Calculated properties

We ran RPBE on Al2SeS [Pmn21] and found that its formation energy is -0.70 eV/atom.
When Au$_2$Bi [P6$_3$/mmc] is calculated with GGA-PBEsol, the formation energy is 0.13 eV/atom.